Computed values

compound  case  theory  remark  trap energy E<sub>T</sub> − E<sub>V</sub> for the +2/+1 transition, with respect to the a-InGa<sub>3</sub>Zn<sub>2</sub>O<sub>8</sub> valence band [eV]
V_O near the a-Al<sub>2</sub>O<sub>3</sub>/a-InGa<sub>3</sub>Zn<sub>2</sub>O<sub>8</sub> interface  2.4 Å into the amorphous InGa3Zn2O8 from interface 1, at a site bonded to 2 Ga + 2 Zn  HISS  one site in one model; a metastable level in HSE06; the glass itself may hold the carrier; includes a wider rearrangement of the stack; not converged with the cell's size; a lower structure may be missing; the same calculation in HSE06 missed its lab check  3.36